{"formula": "conversion of adsorbed Ru(acac)2(CO)2 into adsorbed Ru(acac)2(CO) plus adsorbed CO on Ru(0001) covered beforehand with 7.5 O per nm²", "case": "1.59 nm² cell, acac: acetylacetonate", "xc": "harmonic transition-state theory on r2SCAN+rVV10//rev-vdW-DF2", "remark": "the same calculation in rev-vdW-DF2 missed its lab check on clean surfaces' barriers; any barrier to entering the layer is left out; may be too fast, as any rise to the separated fragments isn't counted", "log10 of the reaction probability per collision from the gas (300 °C, if the layer doesn't block it)": 0.0}
{"formula": "the reaction Rh(EtCp)(cod)* → Rh(cyclo[CH2CH2CHCHCH2CHCHCH])(EtCp)* + H* on Rh(211) precovered with 11.2 H per nm²", "case": "1.78 nm² cell, cod: 1,5-cyclooctadiene", "xc": "harmonic transition-state theory on optB88-vdW//rev-vdW-DF2", "remark": "the same calculation in rev-vdW-DF2 missed its lab check on clean surfaces' barriers; the barrier may be too high, as the path starts above the reactants' lowest state; may be too fast, as any rise to the separated fragments isn't counted", "log10 of the reaction probability per collision from the gas (300 °C, if the layer doesn't block it)": 0.0}
{"formula": "elementary step CH3CH(CH3)OH* → CH3CH(CH2)OH* + H* on C6H6-covered Mo(110) with 1.7 preadsorbed C6H6 per nm²", "case": "A = 1.75 nm²", "xc": "harmonic transition-state theory on RPBE//rev-vdW-DF2", "remark": "any barrier to entering the layer is left out; may be too fast, as any rise to the separated fragments isn't counted", "log10 of the reaction probability per collision from the gas (300 °C, if the layer doesn't block it)": -16.1}